## CoNiSi2 [Pmc21], (010) surface, 17.3 Å film
DFT-PBEsol results
surface energy: 3.30 J/m^2

## ScZnInO4(11-20) surface [#160], film thickness 5.1 Å
DFT-PBEsol results
surface energy: 1.19 J/m^2

## TiTaGeSi3(100) surface [#5], film thickness 8.4 Å
AM05 results
remark: doubtful: it includes the strain energy of another functional's geometry
surface energy: 2.11 J/m^2

## Pt2Al3 [P-3m1], (10-10) surface, 10.9 Å film
DFT-PBEsol results
surface energy: 2.11 J/m^2

## Ga2Al3NP4 [Cm], (010) surface, 3.7 Å film
SevenNet-0 (machine-learned potential) results
surface energy: 0.54 J/m^2

## TiAs [P63/mmc], (11-20) surface, 7.3 Å film
PW91 results
remark: doubtful: it includes the strain energy of another functional's geometry
surface energy: 1.33 J/m^2

## ordered W0.5Mo0.5GeSi(100) surface [#12], film thickness 8.0 Å
DFT-PBEsol results
surface energy: 2.13 J/m^2

## SnGeO4 [I-4m2], (100) surface, 3.9 Å film
RPBE results
remark: doubtful: it includes the strain energy of another functional's geometry
surface energy: 0.46 J/m^2

## ordered In0.2Ga0.8As(11-20) surface [#160], film thickness 8.1 Å
DFT (r2SCAN) results
remark: doubtful: it includes the strain energy of another functional's geometry
surface energy: 0.63 J/m^2

## LaSO(110) surface [#64], film thickness 10.7 Å
DFT (r2SCAN) results
surface energy: 0.97 J/m^2

## corundum-type In2O3 [R-3c], (10-11) surface, 6.9 Å film
PET-OMat-S+D3(BJ) (machine-learned potential) results
surface energy: 1.11 J/m^2

## NbIr3 [Pm-3m], (111) surface, 4.5 Å film
DFT-PBE results
surface energy: 2.46 J/m^2

## Lu3Pt2NiBi3 [Imm2], (010) surface, 20.6 Å film
DFT-PBEsol results
surface energy: 1.21 J/m^2

## ordered Ba0.5Sr0.5Cl2(101) surface [#123], film thickness 4.1 Å
DFT (r2SCAN) results
remark: doubtful: it includes the strain energy of another functional's geometry
surface energy: 0.20 J/m^2

## zirconium mononitride(10-10) surface [#194], film thickness 11.1 Å
PET-OMat-S (machine-learned potential) results
surface energy: 1.51 J/m^2

## LaMn2Si2(101) surface [#139], film thickness 11.1 Å
DFT-PBEsol results
surface energy: 1.93 J/m^2